Calculated properties

ωB97X-D3(BJ) predicts that the protolytic ligand exchange Nb(N(CH₃)₂)5 + HI → Nb(N(CH₃)₂)4I + HN(CH₃)₂ in the gas phase has a Nb–I internuclear separation for the new bond in the first-listed product of 2.85 angstrom, a Mayer bond order of the first product's new niobium–iodine bond of 1.06, a Hirshfeld atomic charge of niobium in product 1 of 0.80 e, a d(H–N) of the new bond in the second product of 1.01 angstrom and a Mayer bond order between the newly bonded H and N atoms in the second product of 0.98.